With r2SCAN+rVV10, we obtain for a free-standing HfO<sub>2</sub> slab (parent phase: polar orthorhombic Pca21, orientation: (011), cation layers: 8) (polar axis c, with 3 HCl taken up on each face per 37 Å² cell) (remark: not checked against measurements; it may have no barrier to the lower form; only metastable) a relative change in interlayer spacing from the bulk value for cation layers 7 and 8 (layer 1 at the positive face of the polarisation) of 0.4 %.
With DD-r2SCAN, we obtain for N on Si's site next to a vacancy of Si in diamond cubic Si [Fd-3m] (net spin 1 μB at charge 0 and 0 μB at charge -1) (remark: the spin is unsure) a (1-/0) defect level above the top of the valence band of 0.81 eV and a (1-/0) defect level below the bottom of the conduction band of 0.34 eV.